Relaxed structures from a DFT study of interstitial Li at the Si core of the 90° Shockley partial in SiC (F-43m)

They can include metastable forms and reference structures, such as a clean host or a free molecule. Learned potentials proposed many of the starting structures, and made any amorphous part.

The defect in the dipole's cell (C288LiSi288, charge +2, net moment 1 μB), relaxed in r2SCAN:
577
Lattice="15.0888 -15.1411 0.0158 16.9147 15.1411 -0.0209 0 0 12.3218" pbc="T T T"
Si 17.453 -12.281 0.012
C 12.053 -10.414 0.012
C 17.393 -10.395 0.009
Si 13.835 -9.782 0.011
C 8.438 -7.881 0.019
C 13.823 -7.883 0.008
Si 10.236 -7.253 0.006
Si 15.61 -7.255 0.007
C 15.645 -5.361 0.006
C 20.926 -5.379 0.007
Si 12.15 -4.76 0.004
Si 22.7 -4.783 0.023
Si 6.585 -4.704 0.013
Si 17.437 -4.732 0.004
C 22.752 -2.899 0.025
C 27.844 -2.915 0.008
C 6.501 -2.808 0.007
C 12.183 -2.818 0.001
C 17.537 -2.842 0.001
Si 2.867 -2.196 0.012
Si 14.049 -2.189 0.003
C 2.619 -0.308 0.03
C 14.29 -0.309 0.004
Si 0.806 0.324 0.003
Si 6.032 0.375 0.021
C 16.276 2.215 -0.002
C 27.267 2.158 0.007
C 11.069 2.35 -0.006
Si 18.081 2.846 -0.005
Si 29.042 2.827 -0.005
Si 12.826 2.908 0.001
C 18.15 4.735 0.001
C 23.546 4.682 0.03
C 12.864 4.768 0.006
Si 25.348 5.323 0.006
Si 14.629 5.384 0.003
Si 19.947 5.354 0.006
C 9.338 7.246 -0.001
C 14.633 7.258 0.007
C 19.962 7.253 0.003
Si 11.102 7.857 0.021
Si 16.398 7.89 0.001
Si 21.748 7.881 0.008
C 11.08 9.717 0.048
C 16.36 9.776 -0.003
C 21.725 9.787 -0.002
Si 12.825 10.358 0.006
Si 18.122 10.409 -0.006
C 18.028 12.3 -0.014
Si 14.468 12.908 -0.016
Si 10.916 0.512 0.134
Si 23.543 2.754 0.066
Si 24.523 -2.322 0.171
C 25.056 -0.499 0.607
Si 8.805 0.516 1.172
C 26.59 -0.492 1.317
C 13.052 -12.934 1.548
C 20.029 -10.364 1.533
Si 16.504 -9.77 1.549
C 11.128 -7.884 1.549
C 16.49 -7.883 1.547
C 21.774 -7.879 1.54
Si 18.262 -7.248 1.545
C 18.292 -5.367 1.545
Si 20.068 -4.751 1.547
C 20.149 -2.867 1.54
C 14.877 -2.835 1.549
C 9.377 -2.735 1.48
Si 16.703 -2.2 1.54
C 22.17 -0.38 1.49
C 16.935 -0.315 1.526
Si 18.764 0.314 1.499
Si 30.172 0.313 1.512
C 3.258 2.231 1.535
C 13.647 2.228 1.542
C 18.958 2.201 1.529
C 8.447 2.322 1.469
Si 20.794 2.804 1.534
Si 4.976 2.912 1.517
Si 15.429 2.858 1.541
Si 10.199 2.959 1.526
C 15.493 4.741 1.543
C 20.843 4.709 1.544
C 26.242 4.666 1.541
C 10.217 4.8 1.539
Si 6.693 5.409 1.51
Si 11.988 5.389 1.545
Si 17.274 5.372 1.542
C 17.287 7.261 1.542
Si 13.746 7.877 1.548
Si 19.066 7.89 1.542
C 13.712 9.752 1.55
C 19.037 9.788 1.537
Si 15.46 10.397 1.538
Si 20.812 10.428 1.538
C 15.37 12.283 1.525
Si 17.106 12.931 1.525
C 16.891 14.823 1.52
Si 14.812 -12.295 1.551
C 14.737 -10.405 1.55
Si 11.129 -9.81 1.553
Si 7.532 -7.251 1.564
Si 12.933 -7.267 1.553
Si 23.545 -7.288 1.551
C 12.976 -5.359 1.559
C 23.541 -5.443 1.56
C 7.526 -5.312 1.556
Si 25.291 -4.835 1.626
Si 9.32 -4.719 1.573
Si 14.786 -4.73 1.551
C 3.818 -2.814 1.558
Si 21.925 -2.27 1.554
Si 26.964 -2.328 1.556
Si 5.592 -2.147 1.575
Si 11.39 -2.1 1.588
C 5.332 -0.259 1.613
C 11.756 -0.272 1.595
Si 3.468 0.349 1.564
Si 13.513 0.348 1.561
Si 26.267 2.723 1.553
Si 22.649 5.322 1.569
C 11.986 7.247 1.558
C 22.66 7.247 1.551
C 25.262 -2.993 1.716
C 24.383 2.108 1.658
Si 23.919 0.232 1.87
C 9.084 -0.274 2.907
Si 8.578 -2.103 3.044
C 29.279 -0.335 3.012
Si 21.341 0.27 3.02
Si 27.4 0.264 2.964
Si 7.575 2.958 3.016
C 7.578 4.805 3.045
C 15.714 -12.925 3.091
Si 17.46 -12.281 3.093
C 12.049 -10.422 3.09
C 17.394 -10.4 3.088
Si 13.833 -9.786 3.09
Si 19.146 -9.755 3.083
C 8.438 -7.888 3.099
C 13.823 -7.889 3.09
C 19.131 -7.886 3.084
Si 15.609 -7.257 3.087
Si 20.894 -7.27 3.082
Si 10.234 -7.249 3.093
C 15.648 -5.365 3.088
C 20.903 -5.414 3.086
C 10.255 -5.314 3.09
Si 22.669 -4.843 3.093
Si 12.082 -4.709 3.093
Si 17.436 -4.733 3.085
Si 6.634 -4.646 3.105
C 22.675 -3.018 3.09
C 27.847 -2.901 3.103
C 12.177 -2.804 3.114
C 17.534 -2.846 3.081
C 6.64 -2.671 3.095
Si 2.861 -2.199 3.092
Si 14.042 -2.187 3.099
Si 19.329 -2.221 3.078
C 2.629 -0.306 3.092
C 14.297 -0.305 3.11
C 19.545 -0.333 3.057
Si 0.819 0.326 3.074
Si 16.112 0.33 3.086
Si 10.862 0.37 3.099
C 11.011 2.247 3.062
C 16.283 2.215 3.079
C 21.656 2.157 3.097
C 27.242 2.164 3.066
C 5.823 2.35 3.068
Si 18.088 2.844 3.074
Si 29.03 2.817 3.062
Si 12.791 2.866 3.076
C 12.844 4.74 3.084
C 18.156 4.737 3.079
C 23.543 4.68 3.13
Si 25.348 5.32 3.089
Si 9.34 5.408 3.074
Si 14.618 5.369 3.083
Si 19.954 5.358 3.084
C 14.626 7.248 3.086
C 9.336 7.256 3.084
C 19.973 7.265 3.081
Si 11.106 7.853 3.103
Si 16.394 7.885 3.082
Si 21.764 7.9 3.088
C 11.089 9.702 3.13
C 16.357 9.772 3.078
C 21.754 9.828 3.079
Si 12.825 10.361 3.095
Si 18.119 10.407 3.075
C 18.024 12.297 3.066
Si 14.463 12.918 3.057
Si 5.998 0.507 3.202
Si 23.531 2.754 3.187
Si 24.356 -2.346 3.268
C 23.843 -0.512 3.732
Si 8.113 0.525 4.263
C 22.304 -0.501 4.406
C 26.733 -0.38 4.549
C 13.038 -12.938 4.623
Si 14.806 -12.3 4.629
C 14.733 -10.409 4.63
C 20.029 -10.361 4.631
Si 11.148 -9.788 4.632
Si 16.501 -9.773 4.629
C 11.14 -7.877 4.628
C 16.488 -7.886 4.628
C 21.776 -7.877 4.623
Si 12.935 -7.253 4.628
Si 18.259 -7.253 4.624
Si 23.545 -7.278 4.639
Si 7.538 -7.24 4.641
C 12.97 -5.352 4.624
C 18.287 -5.374 4.625
C 23.543 -5.426 4.646
C 7.545 -5.303 4.636
Si 20.062 -4.764 4.624
Si 9.357 -4.671 4.637
Si 14.779 -4.73 4.627
C 20.135 -2.891 4.621
C 3.807 -2.829 4.626
C 14.889 -2.84 4.628
C 9.4 -2.736 4.626
Si 21.908 -2.327 4.612
Si 26.958 -2.271 4.633
Si 5.573 -2.152 4.633
Si 16.705 -2.202 4.624
C 16.936 -0.317 4.622
Si 3.419 0.345 4.646
Si 13.448 0.35 4.644
Si 18.744 0.318 4.604
Si 30.15 0.31 4.571
C 3.255 2.232 4.622
C 13.631 2.226 4.621
C 18.946 2.207 4.618
C 8.435 2.325 4.555
Si 20.775 2.82 4.622
Si 26.338 2.803 4.639
Si 4.975 2.917 4.622
Si 10.19 2.918 4.596
Si 15.424 2.854 4.618
C 15.49 4.738 4.622
C 20.837 4.721 4.628
C 26.278 4.71 4.624
C 10.212 4.774 4.61
Si 6.696 5.408 4.596
Si 11.982 5.379 4.626
Si 17.273 5.368 4.62
C 11.984 7.239 4.639
C 17.286 7.258 4.621
C 22.661 7.258 4.632
Si 13.745 7.872 4.628
Si 19.066 7.887 4.622
C 13.714 9.744 4.629
C 19.033 9.782 4.615
Si 15.459 10.398 4.617
Si 20.807 10.42 4.617
C 15.368 12.288 4.603
Si 17.106 12.932 4.603
C 16.889 14.825 4.585
Si 25.3 -4.823 4.685
C 25.277 -2.973 4.741
Si 11.293 -2.154 4.66
C 5.187 -0.283 4.684
C 11.572 -0.268 4.689
C 24.556 2.142 4.742
Si 22.644 5.337 4.651
Si 24.987 0.258 4.955
C 7.837 -0.285 5.989
Si 21.515 0.26 6.049
Si 8.319 -2.147 6.104
C 19.633 -0.337 6.103
C 29.361 -0.338 6.127
Si 27.565 0.263 6.082
C 21.689 2.159 6.139
C 5.871 2.261 6.149
Si 7.582 2.945 6.106
C 7.577 4.794 6.131
Si 9.341 5.396 6.149
C 18.03 12.301 6.147
Si 14.468 12.908 6.144
C 15.709 -12.926 6.171
Si 17.455 -12.28 6.174
C 12.054 -10.417 6.173
C 17.394 -10.396 6.169
Si 13.835 -9.78 6.172
Si 19.145 -9.738 6.164
C 8.44 -7.883 6.179
C 13.823 -7.883 6.169
C 19.136 -7.868 6.165
Si 15.608 -7.255 6.168
Si 20.905 -7.25 6.163
Si 10.238 -7.248 6.167
C 15.644 -5.363 6.167
C 20.927 -5.379 6.168
C 10.27 -5.33 6.154
Si 22.7 -4.783 6.184
Si 6.593 -4.699 6.174
Si 12.089 -4.718 6.164
Si 17.435 -4.733 6.165
C 22.752 -2.899 6.186
C 27.844 -2.915 6.169
C 6.525 -2.802 6.169
C 12.192 -2.822 6.162
C 17.541 -2.844 6.162
Si 2.871 -2.196 6.173
Si 14.037 -2.196 6.164
Si 19.341 -2.219 6.154
C 2.623 -0.307 6.19
C 14.285 -0.312 6.165
Si 0.807 0.325 6.163
Si 16.095 0.328 6.153
Si 6.043 0.377 6.19
C 16.274 2.214 6.159
C 27.267 2.158 6.167
C 11.057 2.347 6.154
Si 18.08 2.846 6.156
Si 23.543 2.755 6.227
Si 29.042 2.827 6.156
Si 12.823 2.907 6.16
C 18.15 4.735 6.162
C 23.547 4.682 6.191
C 12.861 4.766 6.166
Si 25.349 5.326 6.167
Si 14.627 5.382 6.164
Si 19.948 5.355 6.167
C 9.338 7.246 6.159
C 14.632 7.257 6.167
C 19.963 7.255 6.164
Si 11.102 7.857 6.181
Si 16.397 7.89 6.162
Si 21.751 7.885 6.169
C 11.08 9.717 6.209
C 16.36 9.776 6.158
C 21.727 9.791 6.159
Si 12.825 10.358 6.167
Si 18.122 10.41 6.155
Si 24.523 -2.322 6.332
Si 10.932 0.513 6.27
C 25.056 -0.499 6.768
Si 8.78 0.52 7.365
C 26.59 -0.492 7.478
C 9.406 -2.736 7.617
C 8.442 2.322 7.634
C 13.052 -12.935 7.708
Si 14.812 -12.295 7.712
C 14.737 -10.406 7.71
C 20.029 -10.364 7.694
Si 11.129 -9.811 7.713
Si 16.504 -9.77 7.709
C 11.13 -7.891 7.707
C 16.491 -7.883 7.707
C 21.774 -7.879 7.701
Si 12.93 -7.259 7.709
Si 23.545 -7.288 7.713
Si 7.539 -7.238 7.72
Si 18.262 -7.249 7.706
C 12.965 -5.352 7.709
C 18.293 -5.367 7.705
C 23.541 -5.443 7.721
C 7.545 -5.299 7.709
Si 20.069 -4.751 7.707
Si 9.359 -4.67 7.663
Si 14.776 -4.73 7.706
C 20.15 -2.868 7.702
C 3.822 -2.812 7.718
C 14.883 -2.836 7.705
Si 21.925 -2.27 7.716
Si 26.964 -2.328 7.717
Si 11.327 -2.154 7.677
Si 16.704 -2.202 7.699
Si 5.602 -2.147 7.729
C 22.171 -0.381 7.651
C 11.722 -0.291 7.743
C 16.934 -0.316 7.686
Si 3.469 0.349 7.725
Si 13.495 0.344 7.713
Si 18.764 0.314 7.659
Si 30.171 0.312 7.672
C 3.259 2.232 7.696
C 13.64 2.226 7.701
C 18.958 2.201 7.689
Si 26.267 2.723 7.714
Si 20.795 2.805 7.695
Si 4.976 2.913 7.68
Si 15.426 2.857 7.701
Si 10.197 2.958 7.691
C 15.491 4.74 7.704
C 20.844 4.71 7.705
C 26.242 4.665 7.701
C 10.215 4.799 7.7
Si 22.651 5.325 7.729
Si 6.693 5.409 7.671
Si 11.987 5.388 7.707
Si 17.273 5.371 7.702
C 11.986 7.246 7.718
C 17.287 7.261 7.703
C 22.664 7.252 7.712
Si 13.745 7.877 7.709
Si 19.067 7.891 7.702
C 13.711 9.752 7.711
C 19.037 9.788 7.698
Si 15.459 10.397 7.699
Si 20.812 10.429 7.696
C 15.369 12.282 7.686
Si 17.106 12.931 7.685
C 16.89 14.822 7.679
Si 25.291 -4.835 7.787
C 5.335 -0.258 7.775
C 24.383 2.107 7.818
C 25.262 -2.993 7.877
Si 23.92 0.232 8.031
C 9.094 -0.278 9.08
Si 27.4 0.264 9.125
C 17.393 -10.4 9.249
Si 13.833 -9.786 9.249
Si 19.146 -9.755 9.244
C 13.823 -7.889 9.246
C 19.13 -7.885 9.245
Si 15.609 -7.257 9.246
Si 20.894 -7.27 9.243
Si 10.234 -7.249 9.24
C 15.648 -5.365 9.244
C 20.903 -5.414 9.247
C 10.256 -5.314 9.22
Si 12.082 -4.709 9.243
Si 17.436 -4.734 9.244
Si 6.635 -4.645 9.247
C 12.176 -2.802 9.236
C 17.535 -2.846 9.242
Si 2.859 -2.198 9.249
Si 14.04 -2.187 9.242
Si 19.329 -2.221 9.239
Si 8.583 -2.107 9.18
C 2.623 -0.306 9.249
C 19.545 -0.334 9.217
C 29.279 -0.335 9.173
Si 0.817 0.325 9.232
Si 16.107 0.331 9.241
Si 21.341 0.27 9.18
C 11.011 2.248 9.223
C 16.281 2.215 9.238
C 27.242 2.164 9.227
C 5.821 2.353 9.231
Si 18.087 2.844 9.234
Si 29.03 2.817 9.223
Si 12.791 2.867 9.239
Si 7.573 2.961 9.185
C 12.843 4.74 9.245
C 18.156 4.737 9.24
C 7.577 4.807 9.207
Si 25.349 5.32 9.248
Si 9.34 5.408 9.237
Si 14.618 5.369 9.244
Si 19.954 5.357 9.244
C 14.626 7.247 9.247
C 9.336 7.256 9.245
C 19.973 7.265 9.242
Si 16.393 7.885 9.243
Si 21.764 7.9 9.246
C 16.357 9.772 9.239
C 21.755 9.828 9.236
Si 18.119 10.407 9.235
C 18.023 12.297 9.226
Si 14.463 12.917 9.218
C 15.713 -12.925 9.251
Si 17.459 -12.281 9.255
C 12.049 -10.422 9.251
C 8.439 -7.888 9.258
Si 22.669 -4.843 9.254
C 22.675 -3.018 9.251
C 27.847 -2.901 9.264
C 6.642 -2.67 9.255
C 14.285 -0.304 9.265
Si 10.862 0.372 9.255
C 21.656 2.157 9.258
Si 23.531 2.754 9.348
C 23.543 4.68 9.291
Si 11.106 7.852 9.264
C 11.089 9.702 9.291
Si 12.825 10.361 9.256
Si 24.356 -2.346 9.429
Si 5.996 0.509 9.367
C 23.843 -0.512 9.894
Si 8.105 0.525 10.424
C 22.304 -0.5 10.566
Si 9.319 -4.721 10.729
Si 11.351 -2.097 10.748
C 26.733 -0.379 10.71
Si 30.15 0.31 10.732
C 8.435 2.325 10.716
C 16.889 14.825 10.746
C 13.037 -12.938 10.785
Si 14.805 -12.3 10.79
C 14.733 -10.409 10.791
C 20.027 -10.361 10.793
Si 11.147 -9.787 10.792
Si 16.501 -9.773 10.79
C 11.138 -7.87 10.786
C 16.487 -7.886 10.788
C 21.776 -7.877 10.784
Si 7.531 -7.252 10.797
Si 12.939 -7.261 10.783
Si 18.259 -7.253 10.785
Si 23.545 -7.278 10.8
C 12.981 -5.357 10.774
C 18.287 -5.374 10.786
C 23.543 -5.426 10.807
C 7.527 -5.315 10.789
Si 20.062 -4.764 10.785
Si 25.3 -4.823 10.846
Si 14.788 -4.73 10.782
C 20.135 -2.891 10.783
C 3.801 -2.831 10.784
C 14.881 -2.838 10.783
C 9.385 -2.736 10.772
Si 21.908 -2.327 10.773
Si 26.958 -2.271 10.794
Si 16.704 -2.201 10.782
Si 5.559 -2.148 10.785
C 5.169 -0.281 10.841
C 16.932 -0.316 10.78
C 11.588 -0.244 10.849
Si 3.412 0.342 10.804
Si 18.743 0.318 10.763
Si 13.452 0.358 10.805
C 3.252 2.232 10.783
C 13.636 2.23 10.782
C 18.945 2.206 10.778
Si 20.774 2.819 10.782
Si 26.338 2.803 10.799
Si 4.972 2.917 10.784
Si 10.192 2.915 10.763
Si 15.426 2.855 10.778
C 15.491 4.739 10.783
C 20.836 4.719 10.789
C 26.277 4.711 10.784
C 10.213 4.773 10.772
Si 22.642 5.334 10.811
Si 6.695 5.408 10.758
Si 11.982 5.378 10.788
Si 17.274 5.368 10.781
C 11.984 7.239 10.8
C 17.286 7.258 10.782
C 22.657 7.254 10.792
Si 13.746 7.871 10.789
Si 19.065 7.886 10.782
C 13.714 9.744 10.79
C 19.033 9.781 10.776
Si 15.459 10.398 10.778
Si 20.806 10.419 10.775
C 15.368 12.288 10.764
Si 17.106 12.932 10.764
C 25.277 -2.972 10.902
C 24.556 2.142 10.903
Si 24.987 0.258 11.116
C 7.809 -0.271 12.134
Si 21.514 0.26 12.209
Si 27.566 0.263 12.244
C 15.708 -12.925 12.332
Si 19.144 -9.738 12.326
C 19.136 -7.867 12.326
Si 20.905 -7.25 12.325
C 10.261 -5.319 12.317
Li 10.302 -3.365 12.31
Si 19.34 -2.218 12.315
Si 8.249 -2.11 12.258
C 19.631 -0.336 12.263
C 29.361 -0.338 12.288
Si 16.099 0.33 12.314
C 21.688 2.158 12.299
C 5.869 2.261 12.308
Si 7.581 2.944 12.268
C 7.576 4.794 12.292
Si 9.341 5.396 12.311
